First-principles data

rev-vdW-DF2 predicts that the band of the symmetric C-H stretch of CH3 bonded to Si (3 modes per cell) at the reacting site after the step N-H* + SiMe3(NMe2) → N-SiMe3* + HNMe2 on Si(100)-(2×1):H,NH2 (one of each per dimer, NH2 at the same end of every dimer in a row) (1.2 nm² supercell) (remark: not checked against measurements; the product may have lower forms) has an infrared intensity I_⊥ (per cell, field perpendicular to the surface plane) of 2.8 km/mol.

GGA-PBEsol predicts that the band of the O-H stretch of OH bonded to Hf (the higher in wavenumber of 2 such; one mode per cell) at the reacting site after the step Hf-O-H* + SiH(NMe2)3 → Hf-O-SiH(NMe2)2* + HNMe2 (earlier: HfCl4 binds at O-H and loses Cl as HCl, then H2O replaces the grafted group's Cl with OH, releasing HCl (three times)) on (101) surface of α-cristobalite SiO2 with 4.9 Q³ silanols/nm² (1.6 nm² supercell) (remark: not checked against measurements; the product may have lower forms; rough, from few k-points) has an I_IR per cell (in-plane, x + y) of 180 km/mol.

GGA-PBEsol gives the band of the Si-N stretch of NH bonded to two Si (mixed with the Si-N stretch of NH2 bonded to Si; one mode per cell) at the reacting site before the step N-H* + Hf(NMe2)4 → N-Hf(NMe2)3* + HNMe2 on a-Si3N4 surface (4.3 NH2 nm⁻², 4.3 NH nm⁻²) (1.2 nm² supercell) (remark: not checked against measurements; one small patch, and a learned potential made the glass) an infrared intensity I_⊥ (per cell, field perpendicular to the surface plane) of 1.5 km/mol.

r2SCAN+rVV10 predicts that the band of the symmetric N-C stretch of CH2 bonded to C and N (mixed with the N-Si stretch of SiH2 bonded to N and O; rock of CH3 bonded to C; the lower in wavenumber of 2 such; one mode per cell) at the reacting site before the step O-H* + O-SiH2(NEt2)* → (O)2SiH2* + HNEt2 (earlier: SiH2(NEt2)2 binds at O-H and loses NEt2 as HNEt2) on amorphous InGaZnO4 with 6.9 OH per nm² (1.2 nm² cell) (remark: not checked against measurements; one small patch, and a learned potential made the glass) has an infrared intensity I_⊥ (per cell, field perpendicular to the surface plane) of 0.5 km/mol.

rev-vdW-DF2 predicts that the band of the O-H stretch of hydrogen-bonded OH bonded to two Al and Ru (the lower in wavenumber of 2 such; one mode per cell) at the reacting site after the step O-H* + Ru(EtCp)2 → O-Ru(EtCp)* + EtCpH on hydroxyl-terminated α-Al2O3(0001) (15.3 μ-OH/nm²) (1.4 nm² supercell) (remark: not checked against measurements; the product may have lower forms) has an infrared intensity I_⊥ (per cell, field perpendicular to the surface plane) of 9.7 km/mol.